Formula, Symmetry, Theory, Result
SiAs, P63/mmc, r2SCAN meta-GGA, mean atomic volume 23.9 Å³ per atom
CuAlSnS4, Imma, r2SCAN meta-GGA, mean atomic volume 19.0 Å³ per atom
Ag2Ga2TeS3, C2, an optimally tuned hybrid with spin-orbit coupling, calculated band gap 2.31 eV
Ba24CuSn7O40, I-4, HSE06 hybrid DFT, calculated band gap 0.00 eV